Simulation summary

* additional sodium atom in the amorphous La2O3 matrix, charge +1, mean over cells: DFT-r2SCAN (remark: a learned potential made the glass) Q_Bader(Na) at the saddle point of the migration path 0.85 e, M_tot (migration transition state) 0 μB, nearest-neighbor distance of Na at the transition state of migration 2.12 Å, strain energy of the amorphous host at the migration saddle point 1.55 eV
* gaseous TaCl4(NHEt): PBE0-D3(BJ) μ 3.34 D, energy of the highest occupied molecular orbital -8.21 eV, calculated HOMO/LUMO gap, ΔE_H-L 4.99 eV, zero-point vibrational energy 231.4 kJ mol⁻¹, standard absolute molar entropy, 298 K 474 J/(mol K), calculated harmonic wavenumber of the strongest IR absorption band 361 1/cm
* Σ3 (111)[1-10] symmetric tilt grain boundary in bcc Mo, pulled along its normal at 0 K with the lateral lattice held, 30-site bicrystal 4.5 Å across at its narrowest with boundaries 14 Å apart, 520 eV cutoff, strain counted from the clean bicrystal's length, tension positive: DFT-PBEsol (remark: not fully relaxed) stress along the loading direction at 23.25% strain 27.6 GPa, stress along the loading direction at 24% strain 27.0 GPa
* monoclinic (P21/c) HfO2 with Mg on 6.25% of the cation sites and compensating vacancies on 3.12% of the O sites, stress-free, one quasi-random Hf30Mg2O62 cell: DFT-r2SCAN (remark: not checked against measurements) shortest cell edge in the pseudocubic setting 5.120 Å, intermediate edge length of the pseudocubic cell 5.153 Å, longest pseudocubic lattice parameter 5.291 Å
* amorphous InGaZnO4, O atom (bonded to 1 In, 1 Ga and 1 Zn; 2.93 Å from the defect) at an O vacancy (charge +2; the missing O was bonded to 1 In, 2 Ga and 1 Zn; nearest metals Ga at 2.3 Å, In at 2.4 Å, Ga at 2.5 Å, Ga at 2.8 Å and Zn at 2.9 Å): LAK on r2SCAN geometries (remark: such values missed their lab check; a learned potential made the glass) oxygen-17 quadrupolar coupling C_Q 4.29 MHz
* RuAl (Pm-3m), Cl trapped at a vacancy of Al: r2SCAN+rVV10 on rescaled r2SCAN geometries (remark: not checked against measurements; the lone vacancy reconstructs, with one Ru atom moved from its own site to a site of Al) log₁₀(N_vac/N_host) for a trapped Cl fraction of 0.5 at T = 100 °C -59.0, log₁₀(N_vac/N_host) for a trapped Cl fraction of 0.5 at T = 400 °C -32.7, log₁₀(N_vac/N_host) for a trapped Cl fraction of 0.5 at T = 800 °C -20.5
* wurtzite Ga0.75Sc0.25N with Al on 8.33% of the cation sites, stress-free, one quasi-random Ga32Sc12Al4N48 cell, single domain: DFT-HSE06 (remark: the same calculation in r2SCAN+rVV10 missed its lab check) d33 piezoelectric coefficient 8.8 pm/V, d31 piezoelectric coefficient -3.5 pm/V, d15 piezoelectric coefficient -2.9 pm/V, thin-film piezoelectric coefficient d33,f along c, substrate-clamped 5.70 pm/V
* orthorhombic GeSe, Zr_Ge defect: r2SCAN+rVV10 with HSE06 band edges zero-phonon transition energy for electron capture by the q = +2 defect 0.76 eV, reorganization energy for electron capture by the q = +2 defect 0.42 eV, mean energy of the phonons coupled to electron capture by a center of charge +2 8 meV, lower limit of the Huang-Rhys parameter for electron capture at q = +2 50.3, classical NMP barrier (e⁻ capture, initial charge state +2) 0.07 eV
* YPdZn (P-62m), r2SCAN structure: DFT-HSE06 ballistic conductance per unit area across the (0001) plane 0.640 ×10¹⁵ S/m², ballistic conductance per unit area across the (10-10) plane 0.385 ×10¹⁵ S/m², ballistic conductance per unit area across the (11-20) plane 0.378 ×10¹⁵ S/m², ballistic conductance per unit area across the (10-11) plane 0.624 ×10¹⁵ S/m²
* aqueous Si–N hydrolysis of the Si(NH2)2F-NHSiH3 cluster model of SiN_x with water as the attacking species, 4 further explicit waters, in pure water, associative path: PBE0-D3(BJ)/SMD//B3LYP-D4 (remark: this method missed its lab check) ΔG of the reactant complex vs. separated reactants (25 °C) 12.0 kJ mol⁻¹, free energy of the Si–O bond-forming transition state TS1 relative to the isolated reactants at 25 °C 38.7 kJ mol⁻¹, G(first intermediate, adduct) − G(separated reactants) at 25 °C 30.5 kJ mol⁻¹, relative Gibbs energy of the adduct INT2 (25 °C, separated reactants as zero) 50.3 kJ mol⁻¹, free energy of adduct intermediate IM3 with respect to the isolated reactants at 25 °C -22.5 kJ mol⁻¹, ΔG(isolated reactants → H-transfer TS4) at 25 °C 25.9 kJ mol⁻¹
* Si2N2O (Cmc21), Al on Si's site next to interstitial H, charge 0, C1 symmetry, atom: the defect's H, with 1 N as neighbours: DFT-r2SCAN largest wavenumber from the one-atom partial Hessian (rest of the lattice frozen) 3199 1/cm, second-highest vibrational wavenumber from the single-atom partial Hessian (all other atoms frozen) 1132 1/cm, single-atom vibrational frequency in the softest direction with all other atoms frozen 959 1/cm
* molybdenum silicide (MoSi2) (I4/mmm), C11b structure, under a constant hydrostatic pressure of 8 GPa, in tension along [001], other stresses relaxed, stress and strain counted from the hydrostatic state: DFT-r2SCAN (remark: past the first instability in r2SCAN) dilatation at 12.5% applied strain in tension 7.5 %, dilatation at 15% applied strain in tension 9.0 %, dilatation at 17.5% applied strain in tension 10.5 %, dilatation at 20% applied strain in tension 11.9 %, dilatation at 22.5% applied strain in tension 13.5 %, dilatation at 25% applied strain in tension 14.8 %
* second transition state in the aqueous cleavage of the Si-N bond of Si(NH2)2(OH)-NHSiH3 (a cluster model of silicon nitride) by water (helped by NH4⁺), 3 further explicit waters, etchant at 1 mol/L, associative path; at this point: H transfer: ωB97M-V/SMD//B3LYP-D4 Wiberg index of the scissile Si–N bond to the leaving group 0.53, IAO-derived charge of the silicon center 1.77 e, IAO atomic charge on the departing N atom -1.06 e
* Cu at the coincidence interface of Ru(0001) with Ti-terminated TiN(111), one solute atom per 1.01 nm², matched at 16:13 surface cells, rotated by 13.9°, TiN strained by 0.3% and 0.3%: DFT-r2SCAN (remark: not checked against measurements; an idealized interface, with no sites tried inside the TiN; the conductor would break within itself first) surface segregation energy E_seg^surf relative to substitution in bulk Ru, solute on the TiN fracture surface (negative if bound) -0.72 eV
* CH3NC(CH3)NCH2 adsorbed on Ru(10-11): RPBE//rev-vdW-DF2 (remark: the same calculation in rev-vdW-DF2 missed its lab check on binding energies) Gibbs adsorption energy within the harmonic approximation at 200 °C and 10 Pa -0.66 eV, Gibbs adsorption energy within the harmonic approximation at 300 °C and 10 Pa -0.36 eV, Gibbs adsorption energy within the harmonic approximation at 400 °C and 10 Pa -0.07 eV
* Ga dangling bond (backed by three N) with Si in place of the Ga near the interface of Al2SiO5 on GaN(0001), 0.8 Å into the GaN from interface 1, the Ga face, (0001), of GaN against Al2SiO5: DFT-r2SCAN (remark: one site in one model; the same calculation in HSE06 missed its lab check) (+2/+1) charge transition level above the VBM of GaN 1.21 eV, (+1/0) charge transition level above the VBM of GaN 2.14 eV
* gas-phase dissociative electron attachment e⁻ + Me2S → SMe⁻ + CH3, parent molecule: dimethyl sulfide: PBE0-D3(BJ)//ωB97X-D3(BJ) (remark: not checked against measurements) thermodynamic energy threshold E_thr at 0 K 1.35 eV
* fluorine-terminated (0001) surface of α-quartz SiO2 (9.7 F atoms per nm²), etch step (*O)2SiF2 + HF(g) + HF(g) → (*O)SiF3 + *OH + HF(g) (HF breaking the Si-O back bond, with a second HF as the proton's relay), 1.44 nm² cell: r2SCAN+rVV10 equilibrium length of the product's new Si-F bond 1.56 Å, equilibrium length of the product's new O-H bond 0.96 Å
* cleavage of the GaH–F bond in gas-phase GaHF: ωB97M-V//ωB97X-D3(BJ) (remark: not checked against measurements) dissociation energy at 0 K 3.95 eV
* intermetallic Hf3Nb2Ga3 (P6_3/mcm), r2SCAN structure: LAK ballistic conductance per unit area across the (0001) plane 0.253 ×10¹⁵ S/m², ballistic conductance per unit area across the (10-10) plane 0.206 ×10¹⁵ S/m², ballistic conductance per unit area across the (11-20) plane 0.208 ×10¹⁵ S/m², ballistic conductance per unit area across the (10-11) plane 0.256 ×10¹⁵ S/m²
* S substituting for Si at the coincidence interface of C54 TiSi2(001) with bcc Ta(110), one solute atom per 1.18 nm², matched at 6:15 surface cells, rotated by 10.7°, Ta strained by 1.6% and 0.2%, with a the shortest axis and c the longest: RPBE (remark: not checked against measurements; an idealized interface, with no sites tried inside the Ta) min E_seg vs. substitutional solute in bulk TiSi2 (E_seg < 0: segregation favored) -0.75 eV
* TaCl5 on clean monoclinic HfO2(-111), coverage 0.76 per nm², intact: r2SCAN+rVV10 deformation energy of the surface 1.55 eV, deformation energy of the adsorbate 1.63 eV, interaction energy of adsorbate and substrate frozen in their adsorbed geometries -6.68 eV, non-local van der Waals contribution to the adsorption energy -0.68 eV, ΔE_ZPE on adsorption 0.02 eV, top harmonic vibrational wavenumber of the adsorbate 378 1/cm
* gas-phase reaction InMe3(SMe2) → InMe3 + Me2S: a collision-limit estimate on ωB97M-V//PBE0-D3(BJ) (remark: not checked against measurements) upper bound on log10(k∞/s⁻¹) at 200 °C 11.7, upper bound on log10(k∞/s⁻¹) at 300 °C 12.7
* SiCl3N(CH3)2 adsorbed on Si-terminated ZrSi2(021) (axes c < a < b): rev-vdW-DF2 (remark: this method missed its lab check) surface binding energy of the adsorbate, E_b (negative if bound) -0.68 eV, formation energy relative to CH4(g), NH3(g), SiH4(g), HCl(g) and H2(g) -1.77 eV